Simulation summary

InGeTe (space group R$\bar{3}$m, rhombohedral); r2SCAN+rVV10; formation energy from the elements: -0.25 eV atom⁻¹
RbYMnWO$_{6}$ (space group P2$_{1}$, monoclinic); r2SCAN+U; theoretical density: 5.97 g/cm3; formation energy ΔE$_{cp}$ relative to the most competing phases: 27 meV/atom
CaPd$_{2}$Au$_{4}$ (space group I4/mmm, tetragonal); the Boltzmann equation for a metal (r2SCAN, scaled by Ziman's formula, with PBEsol's spin-orbit correction); Ziman resistivity ρ$_{e}$-ph at T = 77 K (r²SCAN plus SOC correction, if any): 2.76 μΩ·cm
NaInCl$_{4}$ (space group C2/m, monoclinic); PBEsol, with HSE06's band energies; acoustic phonon contribution to electron resistivity (to the nearest 5%): 0.00 %; electron transport lifetime τ$_{tr}$: 8 fs; electron mobility μ$_{e}$ along the most favorable axis, from full electron–phonon matrix elements: 29 cm²/Vs; absolute value of the Seebeck coefficient S at n = 10¹⁸ cm⁻³ (n-type, same model): 380 μV K⁻¹; conduction-band density-of-states mass from the HSE06 band structure: 0.53 m₀; n-type weighted mobility μ$_{n}$(m$_{d}$*/m$_{0}$)^(3/2): 11 cm²/Vs
CaB$_{2}$C$_{6}$ (space group Fmm2, orthorhombic); Boltzmann equation in r2SCAN+rVV10; relative coherence contribution to the lattice thermal conductivity at room temperature (BTE, r2SCAN): 1.00 %; ratio of κ$_{L}$ in the most conductive direction to that in the least conductive at room temperature (Boltzmann transport, r²SCAN): 7.22; smallest principal value of the lattice thermal conductivity tensor at room temperature from the Boltzmann transport equation with r²SCAN: 11.06 W/m·K; r2SCAN Boltzmann-equation mean phonon linewidth relative to frequency at room temperature: 1.00 %; r²SCAN+rVV10 κ$_{l}$,avg at room temperature: 53.25 W/m·K
CaCrSi4O10 (space group P4/ncc); r2SCAN+U; formation energy from the elements: -3.04 eV atom⁻¹
Ce$_{3}$Ga (space group Pm$\bar{3}$m, cubic); r²SCAN; calculated band-gap energy: 0.00 eV
AgMgInTe$_{3}$ (space group Cm, monoclinic); r²SCAN; magnetization M: 0.00 μB per atom